{"compound": "diamond-cubic Ge", "space_group": "Fd-3m", "system": "N on Ge's site, at the measured lattice, charge 0, spin 1/2, about C3v symmetry, nucleus: Ge with 4 Ge at 2.45 to 2.47 Å, 6.35 Å from the atom with the most spin, mean of 6 alike", "method": "DD-PBE0 on HSE06 geometries", "remark": "probably depends on the cell's size; sensitive to the k-mesh; the isotropic part lacks core polarization", "⁷³Ge Fermi contact hyperfine interaction [MHz]": -12.1, "⁷³Ge dipolar hyperfine constant T (A∥ = a_iso + 2T) [MHz]": -0.34}
{"compound": "zincblende Si0.5Ge0.5", "space_group": "F-43m, cubic", "system": "Si vacancy, an ordered alloy, charge +1, spin 1/2, about C3v symmetry, nucleus: Ge with 3 Si at 2.41 Å, with the most spin", "method": "PBEsol on HSE06 geometries", "remark": "sensitive to the k-mesh; rough, as it's sensitive to the k-mesh; the isotropic part lacks core polarization", "⁷³Ge Fermi contact hyperfine interaction [MHz]": -145, "⁷³Ge dipolar hyperfine constant T (A∥ = a_iso + 2T) [MHz]": -13.6}
{"compound": "rutile GeO2", "space_group": "P42/mnm", "system": "vacancy of Ge next to a vacancy of O, charge -1, spin 1/2, about Cs symmetry, nucleus: Ge with 6 O at 1.75 to 1.99 Å, 4.3 Å from the atom with the most spin", "method": "HSE06", "remark": "the isotropic part lacks core polarization", "⁷³Ge Fermi contact hyperfine interaction [MHz]": 1.32, "⁷³Ge dipolar hyperfine constant T (A∥ = a_iso + 2T) [MHz]": 0.01}
{"compound": "beta-trisilicon tetranitride", "system": "Ge–O complex (Ge_Si–O_N), charge 0, spin 1/2, on the N site with 3 Si at a mean 1.73 Å, about Cs symmetry, nucleus: Ge with 3 N at 1.84 to 1.86 Å, part of the defect and with the most spin", "method": "DD-PBE0 on HSE06 geometries", "remark": "this charge is never the stable one; the isotropic part lacks core polarization", "⁷³Ge Fermi contact hyperfine interaction [MHz]": -511, "⁷³Ge dipolar hyperfine constant T (A∥ = a_iso + 2T) [MHz]": -22.5}
{"compound": "elemental silicon-I", "system": "Ge–H complex (Ge_Si–H_i), charge 0, spin 1/2, about C3v symmetry, nucleus: Ge with 1 H at 1.71 Å and 3 Si at 2.36 Å, part of the defect and with the most spin", "method": "HSE06", "remark": "this charge is never the stable one; probably depends on the cell's size; the isotropic part lacks core polarization", "⁷³Ge Fermi contact hyperfine interaction [MHz]": -36.5, "⁷³Ge dipolar hyperfine constant T (A∥ = a_iso + 2T) [MHz]": -10.5}
{"compound": "alpha-quartz silicon(IV) oxide", "system": "F–Ge complex (F_O–Ge_Si), charge 0, spin 1/2, about C1 symmetry, nucleus: Ge with 3 O at 1.75 to 1.77 Å, part of the defect and with the most spin", "method": "DD-PBE0 on HSE06 geometries", "remark": "the isotropic part lacks core polarization", "⁷³Ge Fermi contact hyperfine interaction [MHz]": -734, "⁷³Ge dipolar hyperfine constant T (A∥ = a_iso + 2T) [MHz]": -23.5}